Calculations on LaAgTa$_{2}$O$_{7}$ (lanthanum silver tantalum oxide) (space group I-4m2) (uniaxial [110] strain of -1%) with r2SCAN+D3(BJ) yield a mean electron mass of 0.54 electron masses.